{"formula": "KCuPuTe3", "sg": "Cmcm, #63", "xc": "r2SCAN+rVV10", "quadrupole coupling size (Cu) [MHz]": 0.586, "highest NQR line (Cu) [MHz]": 0.293}
{"formula": "CsBa2NpO5", "sg": "Immm, #71", "xc": "r2SCAN+U", "quadrupole coupling size (Ba) [MHz]": 53.1, "highest NQR line (Ba) [MHz]": 27.9}
{"formula": "NiPd2Zn3", "sg": "P4/mmm, #123", "xc": "r2SCAN", "quadrupole coupling size (Pd) [MHz]": 81.0, "highest NQR line (Pd) [MHz]": 24.3}
{"formula": "Na2VOF4", "sg": "C2/c", "xc": "r2SCAN+U", "quadrupole coupling size (O) [MHz]": 1.11, "highest NQR line (O) [MHz]": 0.333}
{"formula": "NaVMoO6", "sg": "Cm, #8", "xc": "r2SCAN", "quadrupole coupling size (V) [MHz]": 4.99, "highest NQR line (V) [MHz]": 1.02, "field gradient Vzz (Mo) [×10²¹ V/m²]": -7.36, "field gradient's asymmetry (Mo)": 0.81, "quadrupole coupling size (Mo) [MHz]": 3.92, "highest NQR line (Mo) [MHz]": 1.07}
{"formula": "Cs2LiCrI6", "sg": "P-3m1, #164", "xc": "r2SCAN+U+rVV10", "quadrupole coupling size (Li) [MHz]": 0.016, "highest NQR line (Li) [MHz]": 0.008, "field gradient Vzz (Cr) [×10²¹ V/m²]": 0.048, "field gradient's asymmetry (Cr)": 0.57, "quadrupole coupling size (Cr) [MHz]": 0.173, "highest NQR line (Cr) [MHz]": 0.091}
{"formula": "K2PaI2Br4", "sg": "C2/m, #12", "xc": "r2SCAN+rVV10", "quadrupole coupling size (I) [MHz]": 140, "highest NQR line (I) [MHz]": 42.0, "field gradient Vzz (Br) [×10²¹ V/m²]": 4.24, "field gradient's asymmetry (Br)": 0.21, "quadrupole coupling size (Br) [MHz]": 31.7, "highest NQR line (Br) [MHz]": 15.9}
{"formula": "Tl2SnVBr6", "sg": "P21/c, #14", "xc": "r2SCAN+U+rVV10", "quadrupole coupling size (V) [MHz]": 0.220, "highest NQR line (V) [MHz]": 0.044}
{"formula": "KMg2Cl5", "sg": "Cmcm", "xc": "r2SCAN", "quadrupole coupling size (Mg) [MHz]": 5.49, "highest NQR line (Mg) [MHz]": 1.60}
{"formula": "MnNiAs2", "sg": "Pmn21, #31", "xc": "r2SCAN", "quadrupole coupling size (Ni) [MHz]": 6.10, "highest NQR line (Ni) [MHz]": 3.07}
{"formula": "Ti2Rh3Zn", "sg": "P4/mmm, #123", "xc": "r2SCAN", "quadrupole coupling size (Zn) [MHz]": 2.87, "highest NQR line (Zn) [MHz]": 0.861}
{"formula": "CaNi2Si", "sg": "P63/mmc, #194", "xc": "r2SCAN", "quadrupole coupling size (Ni) [MHz]": 15.2, "highest NQR line (Ni) [MHz]": 7.62, "field gradient Vzz (Si) [×10²¹ V/m²]": 5.77, "field gradient's asymmetry (Si)": 0.00}